{"compound": "zinc blende GeSi", "space_group": "F-43m", "system": "Zr-on-Ge substitution (Zr_Ge), ordered model, neutral, Zr relaxed off the site", "method": "r²SCAN", "interatomic distance from Zr to each of its 3 nearest Si among the neighbours of Zr and of its original site [Å]": 2.55, "Zr–Si stretching force constant for the 3 nearest Si atoms among the neighbors of Zr and of its initial site [eV/Å²]": 9.6, "distance r(Zr–Si) to the 4th nearest Si (counting atoms neighbouring Zr or its site before relaxation) [Å]": 2.86, "Zr–Si stretching force constant for the 4th nearest Si among the neighbors of Zr and of its initial site [eV/Å²]": 3.5}
{"compound": "4H-SiC", "system": "Zr-on-C substitution (Zr_C), 4H polytype, quasi-cubic (k) C site, charge +1, 1 unpaired electron, Zr relaxed off the site", "method": "r²SCAN", "distance r(Zr–Si) to the 4th nearest Si (counting atoms neighbouring Zr or its site before relaxation) [Å]": 2.66, "Zr–Si stretching force constant for the 4th nearest Si among the neighbors of Zr and of its initial site [eV/Å²]": 6.4}